Computed values

At the r2SCAN meta-GGA level, the V₃SiC(001) surface [Pnma, orthorhombic] (11.1 Å thick layer) shows a density of states within about 0.2 eV of the Fermi level of 0.708 states/eV per atom. At the HSEsol level, the Mg₄RhNi(110) surface [P4/mmm, tetragonal] (8.8 Å thick layer) (remark: doubtful) shows a density of states within about 0.2 eV of the Fermi level of 0.322 states/eV per atom. According to r²SCAN+rVV10, the (100) surface of MoCr4 [I4/m] (12.9 Å film) has a density of states within about 0.2 eV of the Fermi level of 0.776 states/eV per atom. At the WC level, the Sc₅GeS₄(110) surface [I4/m, tetragonal] (11.7 Å thick layer) shows a density of states within about 0.2 eV of the Fermi level of 0.516 states/eV per atom. According to r2SCAN meta-GGA, the Nb₂CuZn₃(101̄0) surface [P6₃/mmc, hexagonal] (8.7 Å thick layer) has a density of states within about 0.2 eV of the Fermi level of 0.550 states/eV per atom. According to r2SCAN meta-GGA, the ScZrGa₄(010) surface [Imm2, orthorhombic] (9.8 Å thick layer) has a density of states within about 0.2 eV of the Fermi level of 0.410 states/eV per atom. According to DFT (PBEsol), the CoAl₁₂(001) surface [Im3̄, cubic] (11.1 Å thick layer) (remark: doubtful: the k-mesh, or the interpolation on it, may be too coarse) has a density of states within about 0.2 eV of the Fermi level of 0.396 states/eV per atom. According to HSE06 hybrid DFT, the Au₄Cu(001) surface [I4/mmm, tetragonal] (9.7 Å thick layer) has a density of states within about 0.2 eV of the Fermi level of 0.232 states/eV per atom.